Computed values

* O_i in a-In₂O₃, at a site where it rests at charge 0 as a peroxide ion, with O bonded to In at 2.20 Å, In at 2.49 Å, In at 2.58 Å, In at 2.65 Å, and O bonded to In at 2.21 Å, In at 2.27 Å, In at 2.31 Å: HSE06 (remark: a learned potential made the glass; not checked against measurements, and a related check on crystals missed; the RPA puts such levels lower in energy; one site in one model) (0/-2) transition level below the conduction band 0.52 eV
* 3R-MoS₂ in R3m, No. 160, Ga_{Mo}: HSE06 (remark: a charge may not be stable; not checked against measurements) (-2/-3) triple acceptor level below the conduction band 0.11 eV
* H interstitial in amorphous In-Al-Zn-O (In:Al:Zn = 3:1:2), 154-atom cell, configuration 3: DD-PBE0 (remark: a learned potential made the glass; not checked against measurements) (+1/-1) transition level below the conduction band minimum (most stable site for each charge state, hydride only for charge -1) -0.61 eV, energy of the conduction band minimum relative to the (+1/-1) transition level, between each charge state's most favourable site -0.35 eV
* O interstitial in amorphous In-Ga-Zn-O (In:Ga:Zn = 1:3:2), where the defect of charge 0 is a peroxide species, each O coordinated to Ga and Zn, the first at 1.92 and 2.12 Å, the second at 1.89 and 2.00 Å, respectively: r²SCAN (remark: a learned potential made the glass; not checked against measurements, and a related check on crystals missed; a single hole may be bound too weakly; one site in one model; includes a lasting rearrangement of the glass) (-1/-2) double acceptor level below the conduction band 1.25 eV, (-1/-2) double acceptor level above the valence band 0.38 eV
* H_i defect in amorphous In-Si oxide, cation ratio In:Si = 5:1, 155-atom cell, configuration 1: HSE06 (relaxed in HSE06) (remark: a learned potential made the glass; not checked against measurements; the RPA puts such levels lower in energy) (+1/-1) transition level below the conduction band minimum (most stable site for each charge state, hydride only for charge -1) -0.88 eV, energy of the conduction band minimum relative to the (+1/-1) transition level, between each charge state's most favourable site -0.63 eV
* single H trapped at an O vacancy in amorphous In–Sn–O with an In:Sn cation ratio of 1:1, per-site values, averaged: r²SCAN (remark: a learned potential made the glass; not checked against measurements; the RPA puts such levels lower in energy; some of its traps are shallow in r2SCAN, and may ionise in a larger cell; leaves out sites that trap nothing; at some sites another trap is over 1 eV lower) (+1/-1) transition level below the conduction band -0.97 eV, thermodynamic transition level ε(+1/-1) measured downwards from the CBM, after any downhill hop in each charge state -1.33 eV
* interstitial O in amorphous In-Ga-Zn oxide (In:Ga:Zn = 2:1:3), at a site where it rests at charge 0 as a peroxide ion, with O bonded to Zn at 1.95 Å, Zn at 2.13 Å, In at 2.24 Å, and O bonded to Zn at 2.02 Å, Ga at 2.16 Å, Zn at 2.47 Å: HSE06 (remark: a learned potential made the glass; not checked against measurements, and a related check on crystals missed; a single hole may be bound too weakly; one site in one model; a lower form of another sort isn't counted) (0/-1) acceptor level below the conduction band 0.11 eV, (-1/-2) double acceptor level below the conduction band 1.53 eV, (-1/-2) double acceptor level above the valence band 0.69 eV
* self-trapped holes (a peroxide at charge +2) in amorphous Ga-Zn oxide (Ga:Zn = 1:5), localized within a few Å of a VBM O site, initial d(O–Zn) = 1.90, 1.98, 1.98, 2.01 Å: HISS (remark: a learned potential made the glass; not checked against measurements, and a related check on crystals missed; one site in one model) (+2/0) transition level below the conduction band 2.22 eV, (+2/0) transition level above the valence band 1.20 eV
* Cl on O's site in amorphous In-Zn oxide (In:Zn = 1:3), mean over sites: HSE06 (relaxed in HSE06) (remark: a learned potential made the glass; not checked against measurements; some sites trap no further electrons; some of its traps are shallow in r2SCAN, and may ionise in a larger cell) (+1/-1) transition level below the conduction band -1.29 eV
* an O vacancy in amorphous In-Ga-Zn oxide (In:Ga:Zn = 2:3:1), mean over sites: HSE06 (relaxed in HSE06) (remark: a learned potential made the glass; not checked against measurements; the RPA puts such levels lower in energy; some of its traps are shallow in r2SCAN, and may ionise in a larger cell) (+2/0) transition level below the conduction band -0.04 eV
* O interstitial in amorphous In-Ga-Zn-O (In:Ga:Zn = 3:2:1), site where it relaxes to a peroxide ion at charge 0, O bonded to In (2.28, 2.43, 2.49 Å) and its partner O bonded to In (2.14, 2.20, 2.43 Å): HISS (remark: a learned potential made the glass; not checked against measurements, and a related check on crystals missed; a single hole may be bound too weakly; one site in one model; a lower form of another sort isn't counted) (0/-1) acceptor level below the conduction band 1.78 eV, (-1/-2) double acceptor level below the conduction band 2.00 eV, (0/-1) acceptor level above the valence band 1.57 eV, (-1/-2) double acceptor level above the valence band 1.35 eV
* B-Nb2O5 in C2/c, P on Nb's site: HSE06 (remark: a charge may not be stable; the host's gap is unsure) (0/-2) transition level below the conduction band 0.20 eV
* O interstitial in amorphous In-Ga-Zn-O (In:Ga:Zn = 3:1:1), site hosting a peroxo group at defect charge 0, one O having In neighbors at 2.23 and 2.26 Å, its partner In at 2.08 Å and Ga at 2.14 Å: HSE06 (remark: a learned potential made the glass; not checked against measurements, and a related check on crystals missed; the RPA puts such levels lower in energy; one site in one model; includes a lasting rearrangement of the glass) (0/-2) transition level below the conduction band 0.44 eV
* H_i defect in amorphous In-W oxide, cation ratio In:W = 14:1, 156-atom cell, configuration 5: HISS (remark: a learned potential made the glass; not checked against measurements) (+1/-1) transition level below the conduction band minimum (most stable site for each charge state, hydride only for charge -1) -0.88 eV, energy of the conduction band minimum relative to the (+1/-1) transition level, between each charge state's most favourable site -0.44 eV
* F on O's site in amorphous Ga-Zn oxide (Ga:Zn = 2:1), at an O site originally bonded to Ga at 1.81 Å, Ga at 1.88 Å, Zn at 1.99 Å: HISS (remark: a learned potential made the glass; not checked against measurements; one site in one model; one of its charges may have a lower form; includes a lasting rearrangement of the glass) (+1/-1) transition level below the conduction band 0.18 eV
* F on O's site in amorphous Ga-Zn oxide (Ga:Zn = 1:2), at an O site originally bonded to Ga at 1.89 Å, Ga at 1.95 Å, Zn at 2.09 Å, Zn at 2.15 Å: HSE06 (remark: a learned potential made the glass; not checked against measurements; one site in one model; may include the glass's own relaxation) (+1/-1) transition level below the conduction band -0.16 eV